PBEsol on HSE06 geometries run on SiO2-covered Si(110), interstitial H (charge -1; 0.1 Å into the Si from the interface; nearest its centre are H at 0.0 Å, Si at 1.5 Å and O at 2.3 Å) in a stack (remark: atoms' shifts narrowly missed their lab check; one small model of the interface) finished: defect-induced initial-state Si 2p binding-energy shift for one atom 3.8 Å from the defect center (lower-valued of 2 site types at that distance) = -0.31 eV, defect-induced Si 2p BE shift without final-state effects (mean of 2 atoms 3.8 Å from the defect center, higher signed value of the 2 site types there) = -0.25 eV, initial-state Si 2p binding energy shift due to the defect, for a single atom 3.9 Å from the defect centre = -0.40 eV